{"compound": "CoTc", "space_group": "P4/mmm", "method": "PBE", "remark": "doubtful", "mixing enthalpy (reference states: Tc and Co, both in space group Fm-3m) [meV per atom]": 8.572}
{"compound": "CoTc₃", "space_group": "Pm-3m", "method": "PBE", "mixing enthalpy (reference states: Tc and Co, both in space group Fm-3m) [meV per atom]": -34.25, "VRH Poisson's ratio": 0.292, "polycrystalline longitudinal elastic wave velocity v_l [km s⁻¹]": 6.624, "polycrystalline transverse sound velocity [km s⁻¹]": 3.589, "Debye temperature from elastic constants [K]": 502.2}